Simulation summary

formula & space group & system & functional & remark & result \\
\hline
In0.6875Ga0.3125As/In0.75Al0.25As on In0.75Al0.25As(001) & - & - & HSE06 + spin-orbit coupling & - & conduction band offset of the second layer with respect to the first layer 0.295 eV; valence band offset of the first layer with respect to the second layer 0.151 eV; calculated bandgap of the first layer 0.405 eV; calculated bandgap of the second layer 0.851 eV \\
cubic FeCo(110)/perovskite GdScO3(100) contact, coincidence cell 2 & - & - & r2SCAN+rVV10 with HSE06 band edges & this method failed a lab check: a barrier's change between two metals on one substrate; 4f levels left out & n-type Schottky barrier 2.22 eV; p-type Schottky barrier 4.06 eV \\
cubic NaCl(100) deposited on orthorhombic SrZnO2(001) & - & - & r2SCAN+rVV10 with HSE06 band edges & - & valence band offset of the film with respect to the substrate -2.18 eV; conduction band offset of the film with respect to the substrate 0.652 eV \\
rhombohedral KSmS2(10-14) with a cubic CdS(110) overlayer & - & - & r2SCAN+rVV10 & - & interface separation energy 0.685 J m-2; minimum atom–atom distance between film and substrate 2.63 Å; interfacial dipole shift 1.47 eV \\
cubic TiW(111) [bcc (111)]/cubic Li3Sb(111) contact & - & - & r2SCAN+rVV10 with HSE06 band edges & this method failed a lab check: a barrier's change between two metals on one substrate & n-type Schottky barrier 1.04 eV; p-type Schottky barrier -0.0130 eV \\
ZrSi2 on InAs(110) & - & - & DFT (r2SCAN) & - & interface energy per unit area 0.109 J m-2 \\
Sr3Cd2Sb2F4 & I4/mmm & - & r2SCAN+rVV10 & - & formation energy -2.59 eV atom⁻¹ \\
zinc-blende gallium arsenide & F-43m & - & DFT (r2SCAN) & - & magnetic moment per atom 0.00 Bohr magnetons per atom \\
rhombohedral Ba2NF(01-12) with a cubic SrF2(111) overlayer, coincidence cell 2 & - & - & r2SCAN+rVV10 & - & interface separation energy 0.249 J m-2; minimum atom–atom distance between film and substrate 2.97 Å; interfacial dipole shift -0.380 eV \\
monoclinic ZrTe3(001)/rock-salt MgO(100) contact & - & - & r2SCAN+rVV10 with HSE06 band edges & this method failed a lab check: a barrier's change between two metals on one substrate & n-type Schottky barrier 5.31 eV; p-type Schottky barrier 1.38 eV \\
Be4Ni4RhSi(121) & P4/m & nonmagnetic calculation & DFT (r2SCAN) & - & WF 5.09 eV \\
cubic GaN(111)A with a hexagonal ZnO(0001)B overlayer & - & - & r2SCAN+rVV10 & - & interface separation energy 4.69 J m-2; minimum atom–atom distance between film and substrate 1.89 Å; interfacial dipole shift 0.124 eV \\